DFT results

| Crystal | Theory | Remark | Barrier height ΦBp [eV] |
|---|---|---|---|
| Sn₃Mo/alumina interface | r²SCAN with HSE06 band edges | a learned potential made the glass; doubtful | 4.118 |